Relaxed structures from a DFT study of Ge at the Σ3 (111)[1-10] symmetric tilt grain boundary in fcc Rh

They can include metastable forms and reference structures, such as a clean host or a free molecule. Learned potentials proposed many of the starting structures, and made any amorphous part.

A periodic cell (1 Ge and 143 Rh atoms), relaxed in r2SCAN with the first 12 atoms held:
144
Lattice="8.0623 4.6548 0 -8.0623 4.6548 0 0 0 26.3366" pbc="T T T"
Rh -0.672 1.163 0
Rh 2.016 1.164 0
Rh -4.703 3.491 0
Rh -2.016 3.491 0
Rh 0.672 3.491 0
Rh 3.359 3.491 0
Rh 6.047 3.491 0
Rh -3.359 5.818 0
Rh -0.672 5.818 0
Rh 2.016 5.818 0
Rh 4.703 5.818 0
Rh 0.672 8.146 0
Rh 0.671 0.387 2.201
Rh -3.36 2.715 2.201
Rh -0.673 2.715 2.2
Rh 2.015 2.715 2.201
Rh 4.702 2.715 2.199
Rh -4.704 5.043 2.199
Rh -2.017 5.043 2.2
Rh 0.671 5.043 2.201
Rh 3.359 5.043 2.201
Rh 6.046 5.043 2.201
Rh -0.673 7.37 2.201
Rh 2.014 7.37 2.201
Rh -2.018 1.939 4.387
Rh 0.67 1.939 4.387
Rh 3.358 1.938 4.388
Rh -6.05 4.266 4.39
Rh -3.361 4.267 4.388
Rh -0.673 4.265 4.389
Rh 2.014 4.266 4.387
Rh 4.701 4.268 4.39
Rh 7.389 4.266 4.388
Rh -2.018 6.593 4.388
Rh 0.67 6.594 4.388
Rh 3.358 6.594 4.387
Rh -0.674 1.164 6.583
Rh 2.014 1.162 6.582
Rh -4.706 3.492 6.582
Rh -2.018 3.491 6.582
Rh 0.672 3.49 6.588
Rh 3.358 3.491 6.582
Rh 6.043 3.491 6.582
Rh -3.361 5.818 6.589
Rh -0.675 5.817 6.582
Rh 2.014 5.818 6.583
Rh 4.701 5.821 6.588
Rh 0.667 8.144 6.588
Rh 0.671 0.391 8.781
Rh -3.362 2.709 8.773
Rh -0.678 2.715 8.78
Rh 2.008 2.718 8.773
Rh 4.701 2.714 8.783
Rh -4.704 5.043 8.784
Rh -2.018 5.043 8.783
Rh 0.668 5.046 8.78
Rh 3.355 5.039 8.78
Rh 6.047 5.04 8.78
Rh -0.67 7.373 8.772
Rh 2.017 7.37 8.781
Rh -2.021 1.939 10.969
Rh 0.669 1.941 10.969
Rh -6.053 4.265 10.965
Rh -3.362 4.269 10.976
Rh -0.673 4.265 10.965
Rh 2.011 4.264 10.969
Rh 4.7 4.269 10.965
Rh -4.703 6.593 10.976
Rh -2.021 6.593 10.974
Rh 0.668 6.596 10.97
Rh 3.358 6.593 10.969
Rh -0.674 8.919 10.969
Rh -0.677 1.162 13.169
Rh -4.714 3.499 13.169
Rh -2.014 3.499 13.169
Rh 0.671 3.487 13.169
Rh 3.365 3.49 13.169
Rh 6.03 3.489 13.169
Rh -6.046 5.807 13.169
Ge -3.365 5.816 13.169
Rh -0.683 5.807 13.169
Rh 2.011 5.817 13.169
Rh 4.698 5.821 13.169
Rh 0.663 8.142 13.169
Rh -2.021 1.939 15.369
Rh 0.67 1.942 15.368
Rh -6.052 4.265 15.373
Rh -3.362 4.269 15.363
Rh -0.672 4.265 15.373
Rh 2.011 4.265 15.369
Rh 4.7 4.27 15.373
Rh -4.704 6.593 15.363
Rh -2.021 6.592 15.362
Rh 0.668 6.596 15.368
Rh 3.359 6.593 15.368
Rh -0.673 8.919 15.368
Rh 0.671 0.39 17.557
Rh -3.362 2.709 17.566
Rh -0.678 2.714 17.557
Rh 2.007 2.718 17.566
Rh 4.7 2.714 17.554
Rh -4.705 5.043 17.554
Rh -2.02 5.043 17.554
Rh 0.667 5.046 17.557
Rh 3.354 5.039 17.557
Rh 6.046 5.039 17.557
Rh -0.67 7.372 17.565
Rh 2.016 7.369 17.557
Rh 0.672 3.489 19.749
Rh -3.362 5.818 19.748
Rh 4.701 5.82 19.749
Rh 0.667 8.144 19.749
Rh -0.674 1.163 19.754
Rh 2.014 1.163 19.755
Rh -4.706 3.491 19.755
Rh -2.018 3.491 19.755
Rh 3.358 3.49 19.755
Rh 6.043 3.491 19.755
Rh -0.675 5.817 19.755
Rh 2.013 5.818 19.754
Rh 0.671 1.94 21.95
Rh 3.359 1.939 21.949
Rh -6.049 4.266 21.947
Rh -3.361 4.268 21.949
Rh -0.672 4.266 21.948
Rh 2.014 4.267 21.95
Rh 4.702 4.268 21.948
Rh 7.39 4.266 21.95
Rh -2.018 6.594 21.949
Rh 0.67 6.595 21.95
Rh 3.359 6.594 21.95
Rh -2.017 1.939 21.95
Rh 0.67 0.387 24.136
Rh -3.361 2.715 24.136
Rh -0.673 2.715 24.136
Rh 2.014 2.715 24.136
Rh 4.702 2.714 24.137
Rh -4.704 5.043 24.138
Rh -2.017 5.043 24.137
Rh 0.67 5.042 24.136
Rh 3.358 5.042 24.136
Rh 6.045 5.042 24.136
Rh -0.673 7.369 24.136
Rh 2.014 7.37 24.136

A periodic cell (1 Ge and 143 Rh atoms), relaxed in r2SCAN with the first 12 atoms held:
144
Lattice="8.0623 4.6548 0 -8.0623 4.6548 0 0 0 26.3366" pbc="T T T"
Rh -0.672 1.163 0
Rh 2.016 1.164 0
Rh -4.703 3.491 0
Rh -2.016 3.491 0
Rh 0.672 3.491 0
Rh 3.359 3.491 0
Rh 6.047 3.491 0
Rh -3.359 5.818 0
Rh -0.672 5.818 0
Rh 2.016 5.818 0
Rh 4.703 5.818 0
Rh 0.672 8.146 0
Rh 0.674 0.39 2.199
Rh -3.358 2.718 2.199
Rh -0.671 2.717 2.199
Rh 2.017 2.718 2.199
Rh 4.705 2.718 2.2
Rh -4.704 5.044 2.201
Rh -2.014 5.046 2.2
Rh 0.675 5.044 2.202
Rh 3.36 5.045 2.199
Rh 6.048 5.047 2.202
Rh -0.671 7.372 2.2
Rh 2.017 7.373 2.199
Rh -2.015 1.946 4.392
Rh 0.673 1.944 4.386
Rh 3.36 1.943 4.384
Rh -6.048 4.27 4.392
Rh -3.359 4.271 4.385
Rh -0.67 4.271 4.384
Rh 2.019 4.269 4.392
Rh 4.705 4.272 4.384
Rh 7.391 4.272 4.384
Rh -2.014 6.598 4.389
Rh 0.674 6.598 4.384
Rh 3.361 6.598 4.386
Rh -0.668 1.165 6.584
Rh 2.021 1.174 6.584
Rh -4.696 3.498 6.584
Rh -2.014 3.493 6.577
Rh 0.669 3.498 6.584
Rh 3.358 3.499 6.576
Rh 6.049 3.495 6.583
Rh -3.355 5.826 6.582
Rh -0.671 5.826 6.582
Rh 2.015 5.828 6.584
Rh 4.704 5.819 6.584
Rh 0.678 8.154 6.576
Rh 0.68 0.396 8.782
Rh -3.354 2.72 8.783
Rh -0.67 2.72 8.782
Rh 2.017 2.727 8.782
Rh 4.708 2.722 8.779
Rh -4.701 5.05 8.78
Rh 0.677 5.05 8.78
Rh -2.012 5.052 8.779
Rh 3.36 5.051 8.782
Rh 6.051 5.053 8.78
Rh -0.668 7.378 8.777
Rh 2.022 7.381 8.782
Rh -2.013 1.949 10.971
Rh 0.675 1.948 10.97
Rh 3.373 1.948 10.968
Rh -6.045 4.275 10.97
Rh -3.35 4.284 10.968
Rh -0.674 4.284 10.968
Rh 2.019 4.274 10.971
Rh 4.711 4.267 10.968
Rh 7.388 4.267 10.967
Ge -2.014 6.601 10.977
Rh 0.666 6.601 10.967
Rh 3.363 6.603 10.97
Rh -0.672 1.172 13.169
Rh 2.018 1.169 13.169
Rh -4.702 3.501 13.169
Rh -2.014 3.495 13.171
Rh 0.676 3.501 13.169
Rh 3.357 3.5 13.171
Rh 6.049 3.499 13.162
Rh -3.359 5.825 13.165
Rh -0.67 5.827 13.162
Rh 2.017 5.824 13.169
Rh 4.708 5.827 13.169
Rh 0.678 8.156 13.171
Rh -2.011 1.948 15.373
Rh 0.677 1.949 15.37
Rh 3.364 1.95 15.371
Rh -6.042 4.276 15.374
Rh -3.353 4.275 15.371
Rh -0.669 4.275 15.37
Rh 2.02 4.277 15.373
Rh 4.706 4.274 15.37
Rh 7.396 4.275 15.37
Rh -2.011 6.603 15.361
Rh 0.676 6.605 15.37
Rh 3.365 6.604 15.37
Rh 0.675 0.396 17.556
Rh -3.356 2.724 17.557
Rh -0.668 2.723 17.556
Rh 2.019 2.723 17.557
Rh 4.707 2.723 17.557
Rh -4.7 5.05 17.558
Rh -2.012 5.051 17.557
Rh 0.675 5.051 17.558
Rh 3.363 5.051 17.556
Rh 6.051 5.05 17.558
Rh -0.669 7.378 17.556
Rh 2.019 7.377 17.556
Rh -0.669 1.171 19.753
Rh 2.018 1.17 19.753
Rh -4.7 3.498 19.753
Rh -2.012 3.498 19.753
Rh 0.675 3.498 19.753
Rh 3.363 3.498 19.753
Rh 6.05 3.498 19.753
Rh -3.356 5.825 19.753
Rh -0.669 5.825 19.753
Rh 2.019 5.825 19.753
Rh 4.706 5.825 19.753
Rh 0.675 8.153 19.753
Rh -2.013 1.945 21.948
Rh 0.675 1.945 21.948
Rh 3.363 1.945 21.95
Rh -6.044 4.272 21.949
Rh -3.356 4.272 21.95
Rh -0.669 4.272 21.95
Rh 2.019 4.272 21.948
Rh 4.706 4.272 21.95
Rh 7.394 4.272 21.949
Rh -2.013 6.6 21.95
Rh 0.675 6.6 21.949
Rh 3.363 6.6 21.948
Rh 0.673 0.39 24.136
Rh -3.359 2.718 24.136
Rh -0.671 2.718 24.136
Rh 2.016 2.718 24.136
Rh 4.704 2.718 24.137
Rh -4.702 5.045 24.137
Rh -2.015 5.045 24.137
Rh 0.673 5.045 24.137
Rh 3.36 5.045 24.136
Rh 6.048 5.045 24.137
Rh -0.671 7.373 24.136
Rh 2.016 7.373 24.136

A slab (1 Ge and 143 Rh atoms, net moment 6.7 μB), relaxed in r2SCAN with the first 12 atoms held:
144
Lattice="8.0623 4.6548 0 -8.0623 4.6548 0 0 0 37.06" pbc="T T F"
Rh -0.671 1.163 19.633
Rh -4.702 3.491 19.633
Rh -2.015 3.491 19.633
Rh 0.672 3.491 19.633
Rh 3.36 3.491 19.633
Rh 6.047 3.491 19.633
Rh -6.046 5.818 19.633
Rh -3.359 5.818 19.633
Rh -0.671 5.818 19.633
Rh 2.016 5.818 19.633
Rh 4.704 5.818 19.633
Rh 0.672 8.146 19.633
Rh -0.679 1.161 6.514
Rh 2.009 1.161 6.514
Rh -4.71 3.489 6.514
Rh -2.022 3.489 6.514
Rh 0.665 3.489 6.514
Rh 3.353 3.489 6.514
Rh 6.04 3.489 6.514
Rh -3.366 5.816 6.514
Rh -0.679 5.816 6.514
Rh 2.009 5.816 6.514
Rh 4.696 5.816 6.514
Rh 0.665 8.143 6.514
Rh -2.02 1.939 8.667
Rh 0.668 1.939 8.667
Rh 3.355 1.938 8.667
Rh -6.051 4.266 8.667
Rh -3.363 4.266 8.667
Rh -0.676 4.266 8.667
Rh 2.012 4.266 8.667
Rh 4.699 4.266 8.667
Rh 7.386 4.266 8.667
Rh -2.02 6.593 8.667
Rh 0.668 6.593 8.667
Rh 3.355 6.593 8.667
Rh 0.667 0.387 10.845
Rh -3.364 2.714 10.845
Rh -0.676 2.714 10.845
Rh 2.011 2.714 10.845
Rh 4.699 2.714 10.845
Rh -4.707 5.041 10.845
Rh -2.02 5.041 10.845
Rh 0.667 5.041 10.845
Rh 3.355 5.041 10.845
Rh 6.042 5.041 10.845
Rh -0.676 7.369 10.845
Rh 2.011 7.369 10.845
Rh -0.676 1.162 13.05
Rh 2.012 1.162 13.049
Rh -4.707 3.49 13.049
Rh -2.019 3.489 13.05
Rh 0.668 3.489 13.049
Rh 3.355 3.489 13.05
Rh 6.043 3.49 13.049
Rh -3.363 5.817 13.049
Rh -0.676 5.817 13.049
Rh 2.012 5.817 13.05
Rh 4.699 5.817 13.049
Rh 0.668 8.144 13.05
Rh -2.018 1.938 15.245
Rh 0.669 1.938 15.245
Rh 3.357 1.938 15.245
Rh -6.049 4.266 15.245
Rh -3.362 4.266 15.245
Rh -0.675 4.266 15.245
Rh 2.013 4.266 15.245
Rh 4.7 4.266 15.245
Rh 7.388 4.265 15.245
Rh -2.018 6.593 15.245
Rh 0.669 6.593 15.245
Rh 3.357 6.593 15.245
Rh 0.671 0.387 17.433
Rh -3.36 2.715 17.433
Rh -0.673 2.715 17.433
Rh 2.015 2.715 17.433
Rh 4.703 2.715 17.433
Rh -4.704 5.042 17.433
Rh -2.016 5.043 17.433
Rh 0.671 5.042 17.433
Rh 3.359 5.042 17.433
Rh 6.046 5.042 17.433
Rh -0.673 7.369 17.433
Rh 2.014 7.369 17.433
Rh -3.358 2.715 21.834
Rh -0.67 2.715 21.834
Rh 2.017 2.716 21.834
Rh -7.388 5.043 21.834
Rh -4.703 5.042 21.839
Rh -2.014 5.044 21.838
Rh 0.676 5.042 21.838
Rh 3.361 5.043 21.834
Rh 6.048 5.045 21.838
Rh -3.357 7.37 21.838
Rh -0.671 7.37 21.837
Rh 2.018 7.371 21.834
Rh -2.014 1.942 24.027
Rh 0.673 1.939 24.022
Rh -6.048 4.265 24.028
Rh -3.359 4.268 24.024
Rh -0.669 4.268 24.023
Rh 2.019 4.266 24.027
Rh 4.706 4.267 24.023
Rh 7.39 4.267 24.023
Rh -4.701 6.592 24.024
Rh -2.014 6.594 24.031
Rh 0.672 6.592 24.023
Rh 3.361 6.594 24.022
Rh -0.668 1.158 26.23
Rh 2.017 1.169 26.231
Rh -4.697 3.489 26.231
Rh -2.016 3.478 26.212
Rh 0.666 3.489 26.231
Rh 3.349 3.496 26.212
Rh 6.047 3.492 26.236
Rh -3.361 5.817 26.237
Rh -0.67 5.817 26.236
Rh 2.013 5.823 26.23
Rh 4.699 5.813 26.231
Rh 0.682 8.151 26.211
Rh -3.355 2.717 28.411
Rh -0.674 2.717 28.411
Rh 2.02 2.716 28.411
Rh -7.391 5.037 28.411
Rh -4.708 5.039 28.414
Rh -2.015 5.05 28.412
Rh 0.679 5.038 28.414
Rh 3.36 5.038 28.411
Rh 6.048 5.05 28.414
Rh -3.352 7.365 28.412
Rh -0.678 7.365 28.411
Rh 2.012 7.371 28.411
Rh -2.017 1.944 30.564
Rh 0.672 1.937 30.573
Rh -6.054 4.262 30.564
Rh -3.361 4.274 30.575
Rh -0.671 4.273 30.573
Rh 2.019 4.262 30.564
Rh 4.709 4.263 30.574
Rh 7.379 4.261 30.574
Rh -4.697 6.587 30.575
Ge -2.017 6.592 30.589
Rh 0.663 6.586 30.574
Rh 3.358 6.593 30.572

A slab (1 Ge and 144 Rh atoms, net moment 3.4 μB), relaxed in r2SCAN with the first 12 atoms held:
145
Lattice="8.0623 4.6548 0 -8.0623 4.6548 0 0 0 37.06" pbc="T T F"
Rh -0.671 1.163 19.633
Rh -4.702 3.491 19.633
Rh -2.015 3.491 19.633
Rh 0.672 3.491 19.633
Rh 3.36 3.491 19.633
Rh 6.047 3.491 19.633
Rh -6.046 5.818 19.633
Rh -3.359 5.818 19.633
Rh -0.671 5.818 19.633
Rh 2.016 5.818 19.633
Rh 4.704 5.818 19.633
Rh 0.672 8.146 19.633
Rh -0.678 1.16 6.509
Rh 2.01 1.159 6.509
Rh -4.709 3.487 6.508
Rh -2.021 3.487 6.509
Rh 0.666 3.487 6.508
Rh 3.354 3.487 6.509
Rh 6.041 3.487 6.509
Rh -3.365 5.814 6.509
Rh -0.678 5.814 6.509
Rh 2.01 5.814 6.509
Rh 4.697 5.814 6.509
Rh 0.666 8.142 6.509
Rh -2.019 1.937 8.662
Rh 0.669 1.937 8.662
Rh -6.05 4.264 8.662
Rh -3.362 4.264 8.662
Rh -0.675 4.264 8.662
Rh 2.013 4.264 8.662
Rh 4.7 4.264 8.662
Rh 7.387 4.264 8.662
Rh -4.706 6.592 8.662
Rh -2.018 6.592 8.662
Rh 0.669 6.592 8.662
Rh 3.356 6.592 8.662
Rh 0.668 0.385 10.84
Rh -3.363 2.712 10.84
Rh -0.675 2.712 10.84
Rh 2.012 2.712 10.84
Rh 4.7 2.712 10.84
Rh -4.707 5.04 10.84
Rh -2.019 5.04 10.84
Rh 0.668 5.04 10.84
Rh 3.356 5.04 10.84
Rh 6.043 5.04 10.84
Rh -0.675 7.367 10.84
Rh 2.012 7.367 10.84
Rh -0.675 1.161 13.046
Rh 2.013 1.161 13.046
Rh -4.706 3.489 13.045
Rh -2.019 3.489 13.046
Rh 0.669 3.489 13.045
Rh 3.356 3.489 13.046
Rh 6.044 3.489 13.045
Rh -3.362 5.816 13.046
Rh -0.675 5.816 13.046
Rh 2.013 5.816 13.046
Rh 4.7 5.816 13.046
Rh 0.669 8.143 13.046
Rh -2.018 1.938 15.243
Rh 0.67 1.938 15.242
Rh 3.357 1.938 15.243
Rh -6.049 4.265 15.242
Rh -3.361 4.265 15.242
Rh -0.674 4.265 15.242
Rh 2.014 4.265 15.242
Rh 4.701 4.265 15.242
Rh 7.389 4.265 15.242
Rh -2.017 6.593 15.242
Rh 0.67 6.592 15.243
Rh 3.357 6.593 15.242
Rh 0.671 0.387 17.43
Rh -3.36 2.714 17.432
Rh -0.672 2.714 17.431
Rh 2.015 2.714 17.431
Rh 4.702 2.714 17.431
Rh -4.704 5.042 17.431
Rh -2.016 5.042 17.432
Rh 0.671 5.042 17.432
Rh 3.359 5.042 17.431
Rh 6.046 5.042 17.431
Rh -0.673 7.369 17.431
Rh 2.015 7.369 17.431
Rh 0.672 0.388 21.833
Rh -3.358 2.715 21.836
Rh -0.671 2.716 21.836
Rh 2.016 2.716 21.836
Rh 4.703 2.715 21.836
Rh -4.701 5.042 21.836
Rh -2.015 5.043 21.834
Rh 0.672 5.043 21.836
Rh 3.36 5.042 21.834
Rh 6.046 5.042 21.836
Rh -0.673 7.369 21.836
Rh 2.017 7.369 21.836
Rh -2.013 1.937 24.023
Rh 0.672 1.937 24.023
Rh 3.356 1.937 24.023
Rh -6.049 4.267 24.023
Rh -3.36 4.266 24.024
Rh -0.672 4.266 24.025
Rh 2.015 4.266 24.024
Rh 4.703 4.266 24.024
Rh 7.391 4.267 24.023
Rh -2.016 6.594 24.024
Rh 0.672 6.597 24.023
Rh 3.359 6.594 24.025
Rh -0.676 1.164 26.23
Rh 2.017 1.164 26.23
Rh -4.706 3.49 26.233
Rh -2.022 3.493 26.225
Rh 0.67 3.488 26.233
Rh 3.362 3.493 26.225
Rh 6.046 3.49 26.233
Rh -3.356 5.819 26.225
Rh -0.674 5.811 26.225
Rh 2.014 5.811 26.225
Rh 4.696 5.819 26.225
Rh 0.67 8.141 26.23
Rh 0.671 0.387 28.417
Rh -3.362 2.715 28.408
Rh -0.675 2.704 28.407
Rh 2.017 2.704 28.408
Rh 4.704 2.715 28.407
Rh -4.712 5.049 28.408
Rh -2.017 5.042 28.408
Rh 0.671 5.039 28.408
Rh 3.358 5.041 28.408
Rh 6.054 5.049 28.407
Rh -0.663 7.372 28.407
Rh 2.005 7.372 28.407
Rh -2.032 1.945 30.559
Rh 3.369 1.944 30.56
Rh 0.669 2.02 30.611
Rh -5.979 4.223 30.611
Rh 7.316 4.223 30.612
Rh -3.352 4.269 30.562
Rh -0.685 4.271 30.562
Rh 2.022 4.271 30.562
Rh 4.69 4.269 30.562
Rh -2.02 6.581 30.562
Rh 0.669 6.576 30.559
Rh 3.357 6.58 30.562
Ge 0.668 0.386 32.371

A slab (1 Ge and 144 Rh atoms, net moment 3.4 μB), relaxed in r2SCAN with the first 12 atoms held:
145
Lattice="8.0623 4.6548 0 -8.0623 4.6548 0 0 0 37.06" pbc="T T F"
Rh -0.671 1.163 19.633
Rh -4.702 3.491 19.633
Rh -2.015 3.491 19.633
Rh 0.672 3.491 19.633
Rh 3.36 3.491 19.633
Rh 6.047 3.491 19.633
Rh -6.046 5.818 19.633
Rh -3.359 5.818 19.633
Rh -0.671 5.818 19.633
Rh 2.016 5.818 19.633
Rh 4.704 5.818 19.633
Rh 0.672 8.146 19.633
Rh -0.677 1.159 6.508
Rh -4.708 3.487 6.508
Rh -2.021 3.487 6.508
Rh 0.667 3.487 6.508
Rh 3.354 3.487 6.508
Rh -6.052 5.814 6.508
Rh -3.365 5.814 6.508
Rh -0.677 5.814 6.508
Rh 2.01 5.814 6.508
Rh 4.698 5.814 6.508
Rh -2.021 8.142 6.508
Rh 0.667 8.142 6.508
Rh -2.018 1.937 8.661
Rh 0.669 1.937 8.661
Rh -6.049 4.264 8.661
Rh -3.362 4.264 8.661
Rh -0.674 4.264 8.661
Rh 2.013 4.264 8.661
Rh 4.701 4.264 8.661
Rh -4.705 6.592 8.661
Rh -2.018 6.592 8.661
Rh 0.669 6.592 8.661
Rh 3.357 6.592 8.661
Rh -0.674 8.919 8.661
Rh -3.362 2.712 10.84
Rh -0.675 2.712 10.84
Rh 2.012 2.712 10.84
Rh -7.394 5.04 10.839
Rh -4.706 5.04 10.839
Rh -2.018 5.04 10.84
Rh 0.669 5.04 10.84
Rh 3.356 5.04 10.84
Rh 6.044 5.04 10.84
Rh -3.362 7.367 10.84
Rh -0.675 7.367 10.84
Rh 2.013 7.367 10.84
Rh -0.675 1.161 13.045
Rh -4.706 3.488 13.045
Rh -2.019 3.489 13.045
Rh 0.669 3.489 13.045
Rh 3.357 3.488 13.045
Rh -6.05 5.816 13.045
Rh -3.362 5.816 13.045
Rh -0.675 5.816 13.045
Rh 2.013 5.816 13.045
Rh 4.7 5.816 13.045
Rh -2.018 8.143 13.045
Rh 0.669 8.143 13.045
Rh -2.017 1.938 15.242
Rh 0.67 1.938 15.242
Rh 3.357 1.938 15.242
Rh -6.049 4.265 15.242
Rh -3.361 4.265 15.242
Rh -0.674 4.265 15.242
Rh 2.014 4.265 15.242
Rh 4.701 4.265 15.242
Rh 7.389 4.265 15.242
Rh -2.017 6.592 15.242
Rh 0.67 6.592 15.242
Rh 3.357 6.592 15.242
Rh 0.672 0.387 17.431
Rh -3.36 2.714 17.431
Rh -0.672 2.714 17.431
Rh 2.015 2.714 17.432
Rh 4.702 2.714 17.431
Rh -4.704 5.042 17.432
Rh -2.016 5.042 17.431
Rh 0.672 5.042 17.431
Rh 3.359 5.042 17.431
Rh 6.046 5.041 17.431
Rh -0.673 7.369 17.431
Rh 2.015 7.369 17.431
Rh 0.672 0.388 21.838
Rh -3.358 2.715 21.835
Rh -0.67 2.714 21.834
Rh 2.016 2.715 21.837
Rh 4.702 2.714 21.834
Rh -4.702 5.042 21.838
Rh -2.015 5.042 21.835
Rh 0.673 5.043 21.835
Rh 3.359 5.043 21.835
Rh 6.047 5.042 21.835
Rh -0.672 7.37 21.835
Rh 2.016 7.371 21.834
Rh -2.014 1.938 24.022
Rh 0.673 1.938 24.027
Rh 3.357 1.938 24.027
Rh -6.047 4.268 24.027
Rh -3.358 4.265 24.026
Rh -0.671 4.265 24.022
Rh 2.015 4.268 24.026
Rh 4.701 4.265 24.022
Rh 7.388 4.265 24.026
Rh -2.018 6.593 24.022
Rh 0.671 6.596 24.022
Rh 3.359 6.596 24.021
Rh -0.675 1.164 26.23
Rh 2.013 1.162 26.247
Rh -4.706 3.488 26.231
Rh -2.027 3.495 26.219
Rh 0.668 3.489 26.231
Rh 3.359 3.489 26.23
Rh 6.053 3.495 26.219
Rh -3.361 5.819 26.23
Rh -0.674 5.817 26.23
Rh 2.014 5.806 26.219
Rh 4.701 5.817 26.23
Rh 0.671 8.143 26.23
Rh 0.676 0.39 28.425
Rh -3.363 2.72 28.411
Rh -0.682 2.719 28.382
Rh 2.014 2.708 28.425
Rh 4.71 2.719 28.384
Rh -4.71 5.045 28.425
Rh -2.022 5.042 28.41
Rh 0.674 5.037 28.41
Rh 3.356 5.037 28.41
Rh 6.052 5.041 28.411
Rh -0.67 7.374 28.411
Rh 2.014 7.359 28.382
Rh -2.016 1.937 30.553
Rh 0.644 1.952 30.631
Rh 3.38 1.951 30.631
Rh -6.05 4.236 30.631
Rh -3.341 4.252 30.569
Rh -0.674 4.263 30.553
Rh 2.012 4.289 30.569
Rh 4.698 4.263 30.554
Rh 7.365 4.252 30.569
Rh -2.021 6.591 30.554
Rh 0.669 6.595 30.553
Rh 3.356 6.594 30.553
Ge 2.01 1.16 32.455
